DFT results

transition-state theory on HSE06-D3(BJ)//r2SCAN+rVV10 predicts that trimethylgallium adsorbed on amorphous Al2O3 surface bearing 7.2 OH groups per nm² (surface cell area 1.11 nm²) (remark: not checked against measurements; includes a surface proton's move; one patch of a glass that a learned potential made; the slab has a lower form) has an activation energy for molecular desorption from the Arrhenius equation at 250 °C of 1.24 eV, a log10 of the rate constant for non-dissociative desorption in s⁻¹ at 150 °C of 3.5, a log10 of the rate constant for non-dissociative desorption in s⁻¹ at 250 °C of 6.4, a log10 of the rate constant for non-dissociative desorption in s⁻¹ at 350 °C of 8.3 and a log10 of the rate constant for non-dissociative desorption in s⁻¹ at 450 °C of 9.7.

transition-state theory on optB88-vdW//r2SCAN+rVV10 gives tris(acetylacetonato)iridium adsorbed on a full inhibitor layer of (dimethylamino)trimethylsilane (bound by SiMe3(NMe2) + H* → SiC3H9* + C2H7N; 0.7 per nm²) on amorphous SiO2 with a methylated surface, used as a model of SiOCH, having 2.8 Si-CH3 and 1.4 OH per square nanometer (surface cell area 1.45 nm²) (remark: not checked against measurements; crowded by its periodic images; one patch of a glass that a learned potential made; the slab may have a lower form; with estimated vibrations) an activation energy for molecular desorption from the Arrhenius equation at 250 °C of 1.32 eV, a log10 of the rate constant for non-dissociative desorption in s⁻¹ at 150 °C of 3.2, a log10 of the rate constant for non-dissociative desorption in s⁻¹ at 250 °C of 6.2 and a log10 of the rate constant for non-dissociative desorption in s⁻¹ at 350 °C of 8.2.

transition-state theory on optB88-vdW//r2SCAN+rVV10 gives bis(ethylcyclopentadienyl)ruthenium adsorbed on a full inhibitor layer of iodoethane (bound by EtI → C2H5* + I*; 2.7 per nm²), less one molecule per cell, on Cu (111), bare (surface cell area 1.48 nm²) (remark: not checked against measurements; with estimated vibrations) an activation energy for molecular desorption from the Arrhenius equation at 250 °C of 1.12 eV, a log10 of the rate constant for non-dissociative desorption in s⁻¹ at 150 °C of 4.9, a log10 of the rate constant for non-dissociative desorption in s⁻¹ at 250 °C of 7.5 and a log10 of the rate constant for non-dissociative desorption in s⁻¹ at 350 °C of 9.2.

transition-state theory on r2SCAN+rVV10 predicts that SiCl4 adsorbed on Si(100)-p(2×2) (bare surface, buckled dimers) (surface cell area 1.18 nm²) has an activation energy for molecular desorption from the Arrhenius equation at 250 °C of 0.30 eV, a log10 of the attempt frequency for molecular desorption in s⁻¹ at 250 °C of 15.6, a log10 of the rate constant for non-dissociative desorption in s⁻¹ at 150 °C of 11.9, a log10 of the rate constant for non-dissociative desorption in s⁻¹ at 250 °C of 12.6 and a log10 of the rate constant for non-dissociative desorption in s⁻¹ at 350 °C of 13.1.

transition-state theory on rev-vdW-DF2//r2SCAN+rVV10 predicts that butanoic acid adsorbed on a-Si3N4 surface bearing 4.3 NH2 groups and 4.3 NH groups per nm² (surface cell area 1.16 nm²) (remark: not checked against measurements; one patch of a glass that a learned potential made; the slab has a lower form) has an activation energy for molecular desorption from the Arrhenius equation at 250 °C of 0.96 eV, a log10 of the rate constant for non-dissociative desorption in s⁻¹ at 150 °C of 6.8, a log10 of the rate constant for non-dissociative desorption in s⁻¹ at 250 °C of 9.0, a log10 of the rate constant for non-dissociative desorption in s⁻¹ at 350 °C of 10.4 and a log10 of the rate constant for non-dissociative desorption in s⁻¹ at 450 °C of 11.5.

transition-state theory on r2SCAN+rVV10 predicts that bis(cyclopentadienyl)ruthenium adsorbed on a full inhibitor layer of ethanol (bound by EtOH → C2H5O* + ½ H2; 6.7 per nm²), less one molecule per cell, on clean TiN(100) surface (surface cell area 1.78 nm²) (remark: not checked against measurements; its electronic state is in doubt; with estimated vibrations) has an activation energy for molecular desorption from the Arrhenius equation at 250 °C of 0.65 eV, a log10 of the attempt frequency for molecular desorption in s⁻¹ at 250 °C of 16.3, a log10 of the rate constant for non-dissociative desorption in s⁻¹ at 150 °C of 8.6, a log10 of the rate constant for non-dissociative desorption in s⁻¹ at 250 °C of 10.1 and a log10 of the rate constant for non-dissociative desorption in s⁻¹ at 350 °C of 11.1.

transition-state theory on r2SCAN+rVV10 gives tetrakis(dimethylamido)molybdenum adsorbed on a full inhibitor layer of aniline (bound by aniline → C6H6N* + ½ H2; 2.0 per nm²) on bare W(110) (1.48 nm² cell) (remark: not checked against measurements; with estimated vibrations) an activation energy for molecular desorption from the Arrhenius equation at 250 °C of 0.84 eV, a log10 of the attempt frequency for molecular desorption in s⁻¹ at 250 °C of 18.6, a log10 of the rate constant for non-dissociative desorption in s⁻¹ at 150 °C of 8.6, a log10 of the rate constant for non-dissociative desorption in s⁻¹ at 250 °C of 10.5 and a log10 of the rate constant for non-dissociative desorption in s⁻¹ at 350 °C of 11.8.

transition-state theory on rev-vdW-DF2//r2SCAN+rVV10 gives bis(dimethylamino)dimethylsilane adsorbed on hydroxylated monoclinic ZrO2(-111), with 4.5 bridging OH per nm² (1.33 nm² cell) (remark: not checked against measurements; includes a rearrangement of the surface) an activation energy for molecular desorption from the Arrhenius equation at 250 °C of 1.13 eV, a log10 of the rate constant for non-dissociative desorption in s⁻¹ at 150 °C of 7.5, a log10 of the rate constant for non-dissociative desorption in s⁻¹ at 250 °C of 10.1, a log10 of the rate constant for non-dissociative desorption in s⁻¹ at 350 °C of 11.8 and a log10 of the rate constant for non-dissociative desorption in s⁻¹ at 450 °C of 13.0.

transition-state theory on rev-vdW-DF2//r2SCAN+rVV10 gives MoOCl4 adsorbed on Cu2O(100) with bridging OH at an areal density of 5.6/nm², standing in for copper's native oxide (surface cell area 1.43 nm²) (remark: not checked against measurements; an electron probably moves on adsorption) an activation energy for molecular desorption from the Arrhenius equation at 250 °C of 1.97 eV, a log10 of the rate constant for non-dissociative desorption in s⁻¹ at 150 °C of -6.4, a log10 of the rate constant for non-dissociative desorption in s⁻¹ at 250 °C of -1.9, a log10 of the rate constant for non-dissociative desorption in s⁻¹ at 350 °C of 1.1 and a log10 of the rate constant for non-dissociative desorption in s⁻¹ at 450 °C of 3.3.

transition-state theory on r2SCAN+rVV10 predicts that bis(ethylcyclopentadienyl)ruthenium adsorbed on a full inhibitor layer of 3-hexyne (bound by hexyne + H* → C6H11*; 2.5 per nm²) on amorphous HfO2 with 6.7 OH per nm² (1.19 nm² cell) (remark: not checked against measurements; one patch of a glass that a learned potential made; with estimated vibrations) has an activation energy for molecular desorption from the Arrhenius equation at 250 °C of 0.66 eV, a log10 of the attempt frequency for molecular desorption in s⁻¹ at 250 °C of 18.2, a log10 of the rate constant for non-dissociative desorption in s⁻¹ at 150 °C of 10.3, a log10 of the rate constant for non-dissociative desorption in s⁻¹ at 250 °C of 11.9 and a log10 of the rate constant for non-dissociative desorption in s⁻¹ at 350 °C of 12.9.

transition-state theory on r2SCAN+rVV10 gives tetrakis(dimethylamido)hafnium adsorbed on amorphous TiO2 with 4.1 OH per nm² (1.46 nm² cell) (remark: not checked against measurements; one patch of a glass that a learned potential made) an activation energy for molecular desorption from the Arrhenius equation at 250 °C of 2.32 eV, a log10 of the attempt frequency for molecular desorption in s⁻¹ at 250 °C of 24.6, a log10 of the rate constant for non-dissociative desorption in s⁻¹ at 150 °C of -3.0, a log10 of the rate constant for non-dissociative desorption in s⁻¹ at 250 °C of 2.3, a log10 of the rate constant for non-dissociative desorption in s⁻¹ at 350 °C of 5.8 and a log10 of the rate constant for non-dissociative desorption in s⁻¹ at 450 °C of 8.4.

transition-state theory on optB88-vdW//r2SCAN+rVV10 predicts that MoOCl4 adsorbed on a full inhibitor layer of acetylacetone (enol) (bound by Hacac → C5H7O2* + ½ H2; 3.3 per nm²), less one molecule per cell, on Mo (110), bare (surface cell area 1.54 nm²) (remark: not checked against measurements; with estimated vibrations) has an activation energy for molecular desorption from the Arrhenius equation at 400 °C of 3.45 eV, a log10 of the rate constant for non-dissociative desorption in s⁻¹ at 250 °C of -15.7, a log10 of the rate constant for non-dissociative desorption in s⁻¹ at 400 °C of -8.2 and a log10 of the rate constant for non-dissociative desorption in s⁻¹ at 550 °C of -3.6.

transition-state theory on optB88-vdW//r2SCAN+rVV10 gives dicarbonyl(cyclopentadienyl)(ethyl)ruthenium adsorbed on amorphous WO3 with 4.1 OH per nm² (a model of tungsten's native oxide) (1.46 nm² cell) (remark: not checked against measurements; one patch of a glass that a learned potential made) an activation energy for molecular desorption from the Arrhenius equation at 250 °C of 0.81 eV, a log10 of the rate constant for non-dissociative desorption in s⁻¹ at 150 °C of 8.4, a log10 of the rate constant for non-dissociative desorption in s⁻¹ at 250 °C of 10.3, a log10 of the rate constant for non-dissociative desorption in s⁻¹ at 350 °C of 11.5 and a log10 of the rate constant for non-dissociative desorption in s⁻¹ at 450 °C of 12.4.

transition-state theory on optB88-vdW//r2SCAN+rVV10 predicts that tetrakis(ethylmethylamido)hafnium adsorbed on a full inhibitor layer of bis(dimethylamino)dimethylsilane (bound by SiMe2(NMe2)2 → SiC6H17N2* + ½ H2; 1.9 per nm²), less one molecule per cell, on Ru (0001), bare (surface cell area 1.57 nm²) (remark: not checked against measurements; with estimated vibrations) has an activation energy for molecular desorption from the Arrhenius equation at 250 °C of 1.46 eV, a log10 of the rate constant for non-dissociative desorption in s⁻¹ at 150 °C of 3.0, a log10 of the rate constant for non-dissociative desorption in s⁻¹ at 250 °C of 6.3 and a log10 of the rate constant for non-dissociative desorption in s⁻¹ at 350 °C of 8.6.

transition-state theory on r2SCAN+rVV10 gives tetrakis(dimethylamido)hafnium adsorbed on a full inhibitor layer of 3-hexyne (bound by hexyne → C6H9* + ½ H2; 3.4 per nm²), less one molecule per cell, on Co (0001), bare (surface cell area 1.47 nm²) (remark: not checked against measurements; with estimated vibrations) an activation energy for molecular desorption from the Arrhenius equation at 250 °C of 0.78 eV, a log10 of the attempt frequency for molecular desorption in s⁻¹ at 250 °C of 19.1, a log10 of the rate constant for non-dissociative desorption in s⁻¹ at 150 °C of 9.8, a log10 of the rate constant for non-dissociative desorption in s⁻¹ at 250 °C of 11.6 and a log10 of the rate constant for non-dissociative desorption in s⁻¹ at 350 °C of 12.8.

transition-state theory on r2SCAN+rVV10 predicts that MoOCl4 adsorbed on Pt (111), bare (surface cell area 1.07 nm²) (remark: its electronic state is in doubt) has an activation energy for molecular desorption from the Arrhenius equation at 250 °C of 2.47 eV, a log10 of the attempt frequency for molecular desorption in s⁻¹ at 250 °C of 17.1, a log10 of the rate constant for non-dissociative desorption in s⁻¹ at 150 °C of -12.3, a log10 of the rate constant for non-dissociative desorption in s⁻¹ at 250 °C of -6.7, a log10 of the rate constant for non-dissociative desorption in s⁻¹ at 350 °C of -2.9 and a log10 of the rate constant for non-dissociative desorption in s⁻¹ at 450 °C of -0.1.